Computed values

r²SCAN gives Sc3Ni4Zn4 [Immm] a real dielectric function ε1(633 nm) of -8.9 and an imaginary part of the relative permittivity at 633 nm of 21.
r²SCAN predicts that Mg5Ag3In [P63/mcm] has a real dielectric function ε1(633 nm) of -27 and an imaginary part of the relative permittivity at 633 nm of 17.
r²SCAN predicts that YIrBi [P-62m] has a real dielectric function ε1(633 nm) of 7.9 and an imaginary part of the relative permittivity at 633 nm of 14.
r²SCAN predicts that tetragonal Ba2Pd3AgGe4 [P-4m2, tetragonal] has a real dielectric function ε1(633 nm) of -9.7 and an imaginary part of the relative permittivity at 633 nm of 11.
r²SCAN predicts that tetragonal Sr2Cu4GaSn3 [P-4m2, tetragonal] has a real dielectric function ε1(633 nm) of -8.6 and an imaginary part of the relative permittivity at 633 nm of 10.
r²SCAN gives orthorhombic BiCuSnS4 [Imma, orthorhombic] a real dielectric function ε1(633 nm) of 10 and an imaginary part of the relative permittivity at 633 nm of 3.1.
r²SCAN gives La2Rh3Si5 [Ibam] a real dielectric function ε1(633 nm) of 2.5 and an imaginary part of the relative permittivity at 633 nm of 13.
r²SCAN gives tetragonal La2ZrPt3Si4 [P-4m2, tetragonal] a real dielectric function ε1(633 nm) of 2.9 and an imaginary part of the relative permittivity at 633 nm of 19.